Computed values

HSE06 run on Ag2GeTe3 in Imm2, No. 44 finished: density of states within about 0.2 eV of the Fermi level = 0.119 states/eV per atom
LDA run on Rh3Ir7 in C2/m, No. 12, (010)-oriented surface, 3.8-Å-thick slab finished: density of states within about 0.2 eV of the Fermi level = 2.024 states/eV per atom
r²SCAN run on Nb2Y2C3 in C2/m, No. 12, (110)-oriented surface, 9.7-Å-thick slab finished: density of states within about 0.2 eV of the Fermi level = 0.468 states/eV per atom
PBEsol run on Ca5Zn4Ge in P4/mmm, (110) surface, 10.1 Å film finished: density of states within about 0.2 eV of the Fermi level = 0.768 states/eV per atom
r2SCAN+rVV10 run on Fe2LaPN in Cmcm, No. 63 finished: density of states within about 0.2 eV of the Fermi level = 0.656 states/eV per atom
PBEsol run on CrVTaC2 in R3m, No. 160, (11-20)-oriented surface, 7.4-Å-thick slab finished: density of states within about 0.2 eV of the Fermi level = 0.754 states/eV per atom, spin polarisation near the Fermi level = 7.66 %
HSE06 run on Ni3Sb in I4/mmm, No. 139 finished: density of states within about 0.2 eV of the Fermi level = 0.266 states/eV per atom
HSEsol run on GaIn2Sr4 in R-3m, No. 166, (10-11)-oriented surface, 9.5-Å-thick slab finished: density of states within about 0.2 eV of the Fermi level = 1.101 states/eV per atom
r²SCAN run on BaAuSn in P63/mmc, (11-20) surface, 9.4 Å film finished: density of states within about 0.2 eV of the Fermi level = 1.038 states/eV per atom
LDA run on CuAu3 in R-3m, No. 166, (11-20)-oriented surface, 5.7-Å-thick slab (remark: doubtful) finished: density of states within about 0.2 eV of the Fermi level = 0.292 states/eV per atom
r²SCAN run on Ni5Ir in P-62m, No. 189, (10-10)-oriented surface, 7.5-Å-thick slab finished: density of states within about 0.2 eV of the Fermi level = 0.907 states/eV per atom, spin polarisation near the Fermi level = -68.94 %, largest spin moment on one atom = 0.960 μB
HSE06 run on RhMnSrGe2, (100)-oriented film, with a thickness of about 8 Å finished: density of states within about 0.2 eV of the Fermi level = 0.362 states/eV per atom, spin polarisation near the Fermi level = 13.66 %, largest spin moment on one atom = 3.983 μB
vdW-DF-cx run on PdCoGe2Si2 in R3m, No. 160, (11-20)-oriented surface, 7.9-Å-thick slab finished: density of states within about 0.2 eV of the Fermi level = 0.485 states/eV per atom
HSE06 run on BaY3Ru in P63/mmc finished: density of states within about 0.2 eV of the Fermi level = 0.827 states/eV per atom
r²SCAN run on FeCr2 in Fmmm, No. 69, (010)-oriented surface, 9.7-Å-thick slab (remark: doubtful: the cells may be in different spin or electronic states, so their differences needn't come from the stated change) finished: density of states within about 0.2 eV of the Fermi level = 0.855 states/eV per atom, spin polarisation near the Fermi level = -7.75 %, largest spin moment on one atom = 2.724 μB
LDA run on TiFeSi in Pnma, (010) surface, 9.7 Å film finished: density of states within about 0.2 eV of the Fermi level = 0.872 states/eV per atom, spin polarisation near the Fermi level = -2.31 %, largest spin moment on one atom = 0.683 μB
BEEF-vdW run on Fe3Ga, (10-10) film, about 13 Å thick finished: density of states within about 0.2 eV of the Fermi level = 0.783 states/eV per atom, spin polarisation near the Fermi level = -34.86 %, largest spin moment on one atom = 2.443 μB
vdW-DF2 run on NbTi8 in I4/mmm, No. 139, (001)-oriented surface, 8.0-Å-thick slab finished: density of states within about 0.2 eV of the Fermi level = 1.939 states/eV per atom
BEEF-vdW run on Sn2AuLi2 in I41/amd, No. 141, (001)-oriented surface, 9.8-Å-thick slab (remark: doubtful) finished: density of states within about 0.2 eV of the Fermi level = 0.484 states/eV per atom
HSE06 run on BaFeSi3, (100) film, about 8 Å thick (on the ordered crystal's own axes), with Co for the outermost Fe finished: density of states within about 0.2 eV of the Fermi level = 0.380 states/eV per atom
HSE12s run on ZnRu2O6 in P42/mnm, No. 136, (100)-oriented surface, 9.1-Å-thick slab (remark: doubtful: the run may have ended in a false, metastable or unconverged electronic or spin state) finished: density of states within about 0.2 eV of the Fermi level = 0.266 states/eV per atom
LDA run on HfNb2C3 in P-3m1, (10-10) surface, 8.3 Å film finished: density of states within about 0.2 eV of the Fermi level = 0.369 states/eV per atom
MS0 run on BaMgGaSn2 in I-4m2 finished: density of states within about 0.2 eV of the Fermi level = 0.453 states/eV per atom
PBEsol run on AgAuSr in P-6m2, No. 187 finished: density of states within about 0.2 eV of the Fermi level = 0.314 states/eV per atom, mean Fermi velocity = 8.209 10⁵ m/s, shear modulus (Hill average) = 19.87 GPa, Young's modulus (Hill average) = 52.89 GPa, elastic constant C11 = 105.8 GPa, elastic constant C12 = 71.29 GPa